Simulation summary

With r2SCAN (our DFT code), we obtain for O-covered Ni(111) a ΔE_ads(O, θ = 1/4 ML) of -2.41 eV, a differential Ead of O (θ from 1/4 to 1/2 ML) of -1.70 eV, an adsorption energy E_ads of the O added between 1/2 and 1 ML of 0.0172 eV and an out-of-plane O vibration frequency at 1/4 monolayer of 514 cm⁻¹.
Calculations on the monolayer Zn/Ir(111) surface with adsorbed oxygen with r2SCAN (VASP) yield a ΔE_ads(O, θ = 1/4 ML) of -2.12 eV, a differential Ead of O (θ from 1/4 to 1/2 ML) of -1.62 eV, an adsorption energy E_ads of the O added between 1/2 and 1 ML of 0.481 eV, a work function at 1/4 ML relative to the clean surface of 0.68 eV and an out-of-plane O vibration frequency at 1/4 monolayer of 431 cm⁻¹.
With r2SCAN (VASP, four layers), we obtain for oxygen on Pt(111) at -3% strain a ΔE_ads(O, θ = 1/4 ML) of -0.863 eV, a differential Ead of O (θ from 1/4 to 1/2 ML) of -0.553 eV, a work function at 1/4 ML relative to the clean surface of 0.08 eV and an out-of-plane O vibration frequency at 1/4 monolayer of 497 cm⁻¹.
With PET-MAD (a learned potential), we obtain for the O/Ir(111) system at an applied strain of -1.3% a ΔE_ads(O, θ = 1/4 ML) of -2.71 eV, a differential Ead of O (θ from 1/4 to 1/2 ML) of -2.32 eV, an adsorption energy E_ads of the O added between 1/2 and 1 ML of -0.961 eV and an out-of-plane O vibration frequency at 1/4 monolayer of 503 cm⁻¹.
Calculations on the monolayer Mo/Pt(111) surface with adsorbed oxygen with r2SCAN (our DFT code) yield a ΔE_ads(O, θ = 1/4 ML) of -4.36 eV, a differential Ead of O (θ from 1/4 to 1/2 ML) of -4.43 eV, an adsorption energy E_ads of the O added between 1/2 and 1 ML of -4.02 eV, a work function at 1/4 ML relative to the clean surface of -0.19 eV and an out-of-plane O vibration frequency at 1/4 monolayer of 514 cm⁻¹.
With the mean of r2SCAN and BEEF-vdW, we obtain for oxygen on a monolayer of Ir on Rh on Ir(111) a ΔE_ads(O, θ = 1/4 ML) of -1.67 eV, a differential Ead of O (θ from 1/4 to 1/2 ML) of -1.30 eV, an adsorption energy E_ads of the O added between 1/2 and 1 ML of -0.384 eV, an out-of-plane O vibration frequency at 1/4 monolayer of 490 cm⁻¹ and a ΔE for exchanging the top two layers in the presence of oxygen of -0.17 eV/atom.
Calculations on O/Rh(1 ML)/Pd/Ir(111) with BEEF-vdW (Quantum ESPRESSO) yield a ΔE_ads(O, θ = 1/4 ML) of -1.99 eV, a differential Ead of O (θ from 1/4 to 1/2 ML) of -1.49 eV, a work function at 1/4 ML relative to the clean surface of 0.54 eV and an out-of-plane O vibration frequency at 1/4 monolayer of 461 cm⁻¹.
Calculations on the O/Ag(111) system at an applied strain of +0.7% with the mean of r2SCAN and BEEF-vdW yield a ΔE_ads(O, θ = 1/4 ML) of -0.385 eV, an out-of-plane O vibration frequency at 1/4 monolayer of 357 cm⁻¹ and a ΔE for exchanging the top two layers in the presence of oxygen of 0.00 eV/atom.
With HSE06 (our DFT code, free layers: 2, k points: 12, layers: 4), we obtain for O-covered Rh(111) a ΔE_ads(O, θ = 1/4 ML) of -1.83 eV and a work function at 1/4 ML relative to the clean surface of 0.95 eV.
Calculations on the O-covered Ta–W–Ta(110) surface with PET-MAD (a learned potential) yield a ΔE_ads(O, θ = 1/4 ML) of -6.07 eV, a differential Ead of O (θ from 1/4 to 1/2 ML) of -5.77 eV, an adsorption energy E_ads of the O added between 1/2 and 1 ML of -5.03 eV and an out-of-plane O vibration frequency at 1/4 monolayer of 517 cm⁻¹.
With the mean of r2SCAN and BEEF-vdW, we obtain for atomic oxygen on the Pt monolayer supported on Ir(111) at a strain of +2% a ΔE_ads(O, θ = 1/4 ML) of -0.79 eV, a differential Ead of O (θ from 1/4 to 1/2 ML) of -0.338 eV, an adsorption energy E_ads of the O added between 1/2 and 1 ML of 0.687 eV, a work function at 1/4 ML relative to the clean surface of 0.39 eV, an out-of-plane O vibration frequency at 1/4 monolayer of 446 cm⁻¹ and a ΔE for exchanging the top two layers in the presence of oxygen of -0.038 eV/atom.
With HSE06 (our DFT code, free layers: 2, k points: 12, layers: 4), we obtain for chemisorbed oxygen on Zn/Al(111) capped with one monolayer of Al (-2.5% strain) a ΔE_ads(O, θ = 1/4 ML) of -4.41 eV, a differential Ead of O (θ from 1/4 to 1/2 ML) of -4.64 eV, an adsorption energy E_ads of the O added between 1/2 and 1 ML of -4.81 eV and a work function at 1/4 ML relative to the clean surface of 0.11 eV.
Calculations on O-covered Pd(111) with BEEF-vdW (VASP, free layers: 2, k points: 12, layers: 6) yield a ΔE_ads(O, θ = 1/4 ML) of -1.11 eV and a work function at 1/4 ML relative to the clean surface of 0.62 eV.
With PET-MAD (a learned potential), we obtain for O-covered Re(0001) a ΔE_ads(O, θ = 1/4 ML) of -4.89 eV, a differential Ead of O (θ from 1/4 to 1/2 ML) of -4.75 eV, an adsorption energy E_ads of the O added between 1/2 and 1 ML of -3.85 eV and an out-of-plane O vibration frequency at 1/4 monolayer of 535 cm⁻¹.
With BEEF-vdW (VASP), we obtain for O-covered Nb(110) a ΔE_ads(O, θ = 1/4 ML) of -4.72 eV, a differential Ead of O (θ from 1/4 to 1/2 ML) of -4.47 eV, an adsorption energy E_ads of the O added between 1/2 and 1 ML of -3.68 eV and a work function at 1/4 ML relative to the clean surface of -0.0043 eV.
With BEEF-vdW (VASP), we obtain for chemisorbed oxygen on Ir/Os(0001) capped with one monolayer of Os (+3% strain) a ΔE_ads(O, θ = 1/4 ML) of -2.79 eV, a work function at 1/4 ML relative to the clean surface of 0.02 eV and an out-of-plane O vibration frequency at 1/4 monolayer of 462 cm⁻¹.